First-principles data

Li2LaBiSe4 [P2/m, no. 10], Sb-for-Se substitution (SbSe) (next to 2 Bi, 1 La and 3 Li), 1-in-16 replacement | BLYP (remark: doubtful) | total spin magnetic moment of the cell: 0.005 μ_B | largest atomic spin magnetic moment: 0.001 μ_B